Computed values

r2SCAN with independent particles and HSE06's gap, at 589 nm gives monoclinic Li2O6TeTi (P2/c, No. 13) a birefringence at 589 nm (if below the direct band gap) of 0.175 and a real part of the refractive index at 589 nm (provided the direct gap exceeds the photon energy) of 2.02.
r2SCAN+rVV10 with independent particles and HSE06's gap, at 589 nm gives triclinic CuInS5Zn3 (P1, No. 1) a birefringence at 589 nm (if below the direct band gap) of 0.037 and a real part of the refractive index at 589 nm (provided the direct gap exceeds the photon energy) of 2.58.
r2SCAN with independent particles and HSE06's gap, at 589 nm predicts that orthorhombic GaS6Y3 (Cmc21, No. 36) has a birefringence at 589 nm (if below the direct band gap) of 0.061 and a real part of the refractive index at 589 nm (provided the direct gap exceeds the photon energy) of 2.54.
r2SCAN with independent particles and HSE06's gap, at 589 nm predicts that cubic Al5In3O12 (Ia-3d, No. 230) has a birefringence at 589 nm (if below the direct band gap) of 0.000 and a real part of the refractive index at 589 nm (provided the direct gap exceeds the photon energy) of 1.87.
r2SCAN with independent particles and HSE06's gap, at 589 nm gives monoclinic BaN6 (P21/m, No. 11) a birefringence at 589 nm (if below the direct band gap) of 0.566 and a real part of the refractive index at 589 nm (provided the direct gap exceeds the photon energy) of 1.90.
r2SCAN+U with independent particles and r2SCAN+U's gap, at 589 nm gives cubic Mg3NiO4 (Pm-3m, No. 221) a birefringence at 589 nm (if below the direct band gap) of 0.000 and a real part of the refractive index at 589 nm (provided the direct gap exceeds the photon energy) of 1.94.
r2SCAN+U with independent particles and r2SCAN+U's gap, at 589 nm gives cubic MgMo2O4 (Fd-3m, No. 227) a birefringence at 589 nm (if below the direct band gap) of 0.011 and a real part of the refractive index at 589 nm (provided the direct gap exceeds the photon energy) of 2.21.
r2SCAN with independent particles and HSE06's gap, at 589 nm predicts that orthorhombic O3SrTi (Amm2, No. 38) has a birefringence at 589 nm (if below the direct band gap) of 0.020 and a real part of the refractive index at 589 nm (provided the direct gap exceeds the photon energy) of 2.29.